DFT results

Q: What does PBE0@PBE give for high-temperature tetragonal NbPO5?
A: The computed lowest direct bandgap is 6.425 eV.